At the PBE0-D3(BJ) level, the gas-phase reaction Sn(OiPr)2 → Sn(OH)(OiPr) + propene (remark: not checked against measurements) shows a ΔH‡ (298 K), one step of 247.9 kJ/mol and a Δ‡S (one step, 298 K, 1 bar) of 14 J/(mol K).

At the ωB97M-V//ωB97X-D3(BJ) level, the gas-phase reaction MoOF4 + Si(OH)(OSiH3)3 → MoO(OSi(OSiH3)3)F3 + HF (second reactant: a molecular model of a lone silanol; surface modeled: silica) (remark: not checked against measurements) shows an enthalpy barrier at 298 K with respect to the free reactants on the singlet potential energy surface of 6.7 kJ/mol.

According to PW6B95-D3(BJ)//ωB97X-D3(BJ), the gas-phase reaction HfCpCl3 + SiF(OH)(OSiH3)2 → Hf(OSiF(OSiH3)2)Cl3 + CpH (second reactant: a molecular model of a silanol beside a fluoride; surface modeled: silica) (remark: not checked against measurements; another of the model's groups binds in the highest saddle, which may lie too low) has an enthalpy barrier at 298 K with respect to the free reactants on the singlet potential energy surface of 48.8 kJ/mol.

At the ωB97M(2)//PBE0-D3(BJ) level, the gas-phase reaction Zn(OtBu)2 + NH3 → Zn(NH2)(OtBu) + tBuOH (remark: not checked against measurements; the saddle lies below the separated products; the reactants first form a complex; the barrier from the reactants' complex may be much higher) shows an apparent enthalpy barrier of the single step at 298 K, relative to infinitely separated reactants of -0.7 kJ/mol.

At the r²SCAN-D4//PBE0-D3(BJ) level, the gas-phase reaction GaEtCl2 → GaHCl2 + C2H4 (remark: the same calculation in ωB97M-V missed its lab check) shows a ΔH‡ (298 K), one step of 185.0 kJ/mol.

At the PBE0-D3(BJ)//ωB97X-D3(BJ) level, Rh(CH2CHCH2)3 + (CH3)3CNH2 → Rh((CH3)3CNH)(CH2CHCH2)2 + CH3CHCH2 (protonolysis, gas phase) (remark: the same calculation in ωB97M-V missed its lab check on activation energies; the saddle lies below the separated products) shows an enthalpy barrier at 298 K with respect to the free reactants on the singlet potential energy surface of 74.3 kJ/mol.

According to rev-vdW-DF2//PBE0-D3(BJ), the gas-phase reaction CH3CH(CH3)CHC(CH3)CH3 → Hdmpd + H2 (Hdmpd: 2,4-dimethyl-1,3-pentadiene) (remark: the same calculation in ωB97M-V missed its lab check on main-group barriers) has an enthalpy of activation at 298 K for a single step of 224.5 kJ/mol.

According to ωB97M-V//PBE0-D3(BJ), the gas-phase reaction S(NEtMe)2 → SH(NEtMe) + MeN=CHMe (remark: not checked against measurements) has a ΔH‡ (298 K), one step of 383.1 kJ/mol, a single-step Gibbs free energy barrier at 298 K and 1 bar of 382 kJ/mol, a single-step Gibbs free energy barrier at 500 K and 1 bar of 381 kJ/mol and a single-step Gibbs free energy barrier at 700 K and 1 bar of 381 kJ/mol.

At the PBE0-D3(BJ) level, the gas-phase reaction Nb(NEtMe)5 → Nb(NHMe)(NEtMe)4 + C2H4 (remark: not checked against measurements) shows a ΔH‡ (298 K), one step of 282.2 kJ/mol and a Δ‡S (one step, 298 K, 1 bar) of 6 J/(mol K).

At the CCSD(T)//ωB97X-D3(BJ) level, the gas-phase reaction MoOF4 + cyclo[OSiH2OSiH2] → MoO(OSiH2OSiH2F)F3 (second reactant: a molecular model of a siloxane ring of two Si; surface modeled: silica) (remark: not checked against measurements; its basis overbinds saddles with such heavy atoms, so the barrier is probably too low) shows an enthalpy barrier at 298 K with respect to the free reactants on the singlet potential energy surface of -41.5 kJ/mol.

At the CCSD(T)//PBE0-D3(BJ) level, the gas-phase reaction Zr(NEt2)(OMe)3 → Zr(NHEt)(OMe)3 + C2H4 (remark: not checked against measurements) shows a ΔH‡ (298 K), one step of 273.8 kJ/mol.

At the PBE0-D3(BJ)//ωB97X-D3(BJ) level, the gas-phase silylation ScCp2Cl + SiH4 → Sc(SiH3)Cp2 + HCl (remark: not checked against measurements; the saddle lies below the separated products) shows an enthalpy barrier at 298 K with respect to the free reactants on the singlet potential energy surface of 139.3 kJ/mol.

At the PW6B95-D3(BJ)//ωB97X-D3(BJ) (ωB97X-V for some structures) level, the gas-phase reaction MoO2Br2 + Si(NH2)4 → MoO(NHSi(NH2)3)(OH)Br2 (second reactant: a molecular model of an amino group; surface modeled: silicon nitride) (remark: not checked against measurements; another of the model's groups binds in the highest saddle, which may lie too low) shows an enthalpy barrier at 298 K with respect to the free reactants on the singlet potential energy surface of 50.0 kJ/mol.

According to r²SCAN-D4//ωB97X-D3(BJ), the addition reaction WO2Cl2 + HI → WO(OH)Cl2I in the gas phase (remark: not checked against measurements; part of the path wasn't followed, so the barrier may be higher) has an enthalpy barrier at 298 K with respect to the free reactants on the singlet potential energy surface of 29.8 kJ/mol.

According to ωB97M(2)//PBE0-D3(BJ), the gas-phase reaction As(NMe2)3 → AsH(NMe2)2 + MeN=CH2 (remark: not checked against measurements) has a ΔH‡ (298 K), one step of 323.9 kJ/mol.

At the ωB97M(2)//PBE0-D3(BJ) level, the gas-phase reaction Al(N(CH3)2)2(EtCp) → Al(cyclo[C(CHCH3)CHCHCHCH])(N(CH3)2) + HN(CH3)2 (remark: the same calculation in ωB97M-V missed its lab check on main-group barriers; the saddle lies below the separated products) shows an enthalpy of activation at 298 K for a single step of 151.3 kJ/mol.

According to ωB97M-V//ωB97X-D3(BJ), the gas-phase abstraction Ru(C2H5)Cp(CO)2 + CH3 → Ru(CH3CH)Cp(CO)2 + CH4 (remark: this method missed its lab check on activation energies) has an enthalpic barrier at 298 K from infinitely separated reactants along the doublet reaction path of 35.8 kJ/mol.

According to CCSD(T)//ωB97X-D3(BJ), SiH2I2 + BH3 → SiH3I + BH2I (gas-phase ligand exchange) (remark: not checked against measurements; its basis overbinds saddles with such heavy atoms, so the barrier is probably too low) has an enthalpy barrier at 298 K with respect to the free reactants on the singlet potential energy surface of 43.5 kJ/mol.

According to rev-vdW-DF2//PBE0-D3(BJ), the gas-phase reaction HMe-amd → CH3NCCH2 + CH3NH2 (HMe-amd: N,N'-dimethylacetamidine) (remark: the same calculation in ωB97M-V missed its lab check on main-group barriers) has an enthalpy of activation at 298 K for a single step of 284.3 kJ/mol.

At the PW6B95-D3(BJ)//ωB97X-D3(BJ) level, the gas-phase protolysis Ru(C2H5)Cp(CO)2 + CH3OH → Ru(C2H5)(CH3O)(CO)2 + CpH (remark: the same calculation in ωB97M-V missed its lab check on activation energies; the saddle lies below the separated products; part of the path wasn't followed, so the barrier may be higher) shows an enthalpy barrier at 298 K with respect to the free reactants on the singlet potential energy surface of 137.6 kJ/mol.

At the RPBE//PBE0-D3(BJ) level, the gas-phase reaction CH3C(CH2)NC(CH3)NCCH2 → CH3C(CH2)NCCH2 + CH2CNH (remark: the same calculation in ωB97M-V missed its lab check on main-group barriers) shows an enthalpy of activation at 298 K for a single step of 196.3 kJ/mol.

At the ωB97M-V//PBE0-D3(BJ) level, the gas-phase reaction InCl2(StBu) → InCl2(SH) + Me2C=CH2 (remark: not checked against measurements) shows a ΔH‡ (298 K), one step of 200.2 kJ/mol, a single-step Gibbs free energy barrier at 298 K and 1 bar of 192 kJ/mol, a single-step Gibbs free energy barrier at 500 K and 1 bar of 188 kJ/mol and a single-step Gibbs free energy barrier at 700 K and 1 bar of 184 kJ/mol.

At the PBE0-D3(BJ)//ωB97X-D3(BJ) level, the gas-phase reaction RuO4 + Si(OH)2(OSiH3)2 → RuO3(OSi(OH)(OSiH3)2)(OH) (second reactant: a molecular model of a geminal silanol; surface modeled: silica) (remark: not checked against measurements) shows an enthalpy barrier at 298 K with respect to the free reactants on the singlet potential energy surface of 110.7 kJ/mol.

At the ωB97M(2)//PBE0-D3(BJ) level, the gas-phase reaction MgCp2 + H2O → MgCp(OH) + CpH (remark: not checked against measurements; the saddle lies below the separated products; the barrier from the reactants' complex may be much higher) shows an apparent enthalpy barrier of the single step at 298 K, relative to infinitely separated reactants of 27.3 kJ/mol.

According to RPBE//PBE0-D3(BJ), the gas-phase reaction CH3NH2 → CH2NH + H2 (remark: the same calculation in ωB97M-V missed its lab check on main-group barriers) has an enthalpy of activation at 298 K for a single step of 389.1 kJ/mol.

According to r²SCAN-D4//ωB97X-D3(BJ), the reaction of SiH2Cl2 with HN(CH3)2 to form SiHCl2N(CH3)2 and H2 in the gas phase (remark: the same calculation in ωB97M-V missed its lab check on activation energies) has an enthalpy barrier at 298 K with respect to the free reactants on the singlet potential energy surface of 96.4 kJ/mol.

At the r²SCAN-D4//PBE0-D3(BJ) level, the gas-phase reaction Rh(allyl)(chd) + H2 → RhH(chd) + propene (chd: 1,3-cyclohexadiene) (remark: not checked against measurements; a lower saddle may have been missed; oxidative addition wasn't searched) shows an apparent enthalpy barrier of the single step at 298 K, relative to infinitely separated reactants of 146.3 kJ/mol.

At the CCSD(T)//PBE0-D3(BJ) level, the gas-phase reaction Al(NMe2)3 + H2O → Al(NMe2)2(OH) + HNMe2 (remark: not checked against measurements; the reactants first form a complex; the barrier from the reactants' complex may be much higher) shows an apparent enthalpy barrier of the single step at 298 K, relative to infinitely separated reactants of -45.9 kJ/mol.

According to ωB97M(2)//PBE0-D3(BJ), the gas-phase reaction Zr(NHEt)(NMe2)3 → ZrH(NMe2)3 + HN=CHMe (remark: not checked against measurements; the saddle lies below the separated products) has a ΔH‡ (298 K), one step of 160.2 kJ/mol.

According to r²SCAN-D4//ωB97X-D3(BJ), the gas-phase abstraction SiH2Cl2 + O → SiHCl2 + OH (remark: the same calculation in ωB97M-V missed its lab check on activation energies) has a ΔH‡(298 K) relative to separated reactants on the triplet surface of -28.6 kJ/mol.

According to ωB97M(2)//PBE0-D3(BJ), the gas-phase reaction SnH3(NHMe) → SnH2 + MeNH2 (remark: not checked against measurements) has a ΔH‡ (298 K), one step of 198.5 kJ/mol.

At the CCSD(T)//PBE0-D3(BJ) level, the gas-phase reaction GaH2(hmds) → GaH + SiMe3(NHSiMe3) (hmds: bis(trimethylsilyl)amido) (remark: not checked against measurements) shows a ΔH‡ (298 K), one step of 239.1 kJ/mol.